First-principles data

With DD-r²SCAN, we obtain for a H_i-F_i pair in monoclinic HfO2 (spin magnetic moments of 1 and 0 μB in charge states -1 and -2, respectively, metastable in charge state -1) (remark: one charge is never the lowest (negative U); the pair isn't bound at some charges; such values missed their lab check) a 0 K emission peak width (FWHM) for capture of a CBM electron by the -1 charge state of 0.69 eV. Calculations on Co on Si's site in 4H-SiC (P63mc) (on the hexagonal site of Si, net spin 1 μB at charge 0 and 2 μB at charge -1, in a metastable form at charge -1) with DD-r²SCAN (remark: such values missed their lab check) yield a 0 K emission peak width (FWHM) for capture of a CBM electron by the 0 charge state of 0.39 eV and a luminescence band width at 0 K for capture of a hole by the defect with charge -1 of 0.36 eV. Calculations on a V_Ga center in alpha-GaN (spin magnetic moments of 0 and 1 μB in charge states +1 and 0, respectively, metastable in charge state 0) with HSE06 hybrid DFT (remark: the spin is unsure; may be a broken-symmetry spin state; such values missed their lab check) yield a 0 K emission peak width (FWHM) for capture of a CBM electron by the +1 charge state of 0.31 eV. Calculations on P on Si's site in beta-Si3N4 (P63/m) (net spin 0 μB at charge +1 and 1 μB at charge 0) with DD-r²SCAN (remark: one charge is never the lowest (negative U); such values missed their lab check) yield a luminescence band width at 0 K for capture of a hole by the defect with charge 0 of 0.90 eV.